H2 adsorbed on TiN(111) terminated by a complete O layer on the sites of the next N layer, adsorbed without dissociation, 1.08/nm² / r²SCAN+rVV10 (remark: an idealized termination) / minimum nonbonded H(ads)···Ti(surf) distance: 3.60 angstrom / largest change in H-H bond length on adsorption: 0.002 angstrom